Calculated properties

## orthorhombic Lu3N4Ta (space group Cmmm, No. 65)
GGA-PBEsol results
lowest optical phonon frequency at Γ (imaginary shown as negative): 111.2 cm⁻¹